{"formula": "YAlSe3", "sg": "Cmc2_1, No. 36", "xc": "rev-vdW-DF2", "volume [Å³ per atom]": 27.5}